| formula | symmetry | case | method | result |
|---|---|---|---|---|
| In2Ga2AlAs5 | R3m | neutral Al-on-As antisite (next to 1 Al and 3 In), 40-atom cell | revPBE | largest spin moment on one atom 0.000 μB |
| HgCdSeTe | R3m, #160 | neutral Se-on-Te antisite, supercell of 28 atoms | PBE | mean outward shift of the defect site's first shell of neighbours -0.121 Å; largest shift of a host atom 0.147 Å |